Calculated properties

We ran r2SCAN+rVV10 on a gain peak (mostly the symmetric C-H stretch of CH3 bonded to Al) in the infrared difference spectrum (after less before, reacting groups only, field normal to the surface, 20 cm-1 line width) of the step AlMe3 → AlMe2* + Me* on clean Rh(111) surface (1.0 nm² cell) (remark: such values missed their lab check in r2SCAN+rVV10; the product may have lower forms) and found that its harmonic wavenumber is 3005 cm-1.

When a Cd substitutional on In complexed with a P-on-In antisite in InP (charge -1, C1 symmetry, local vibrational mode: the 2nd highest of 10) is calculated with HSE06 at r2SCAN's lattice, the harmonic wavenumber (64-site cell, one k-point) is 408 cm-1.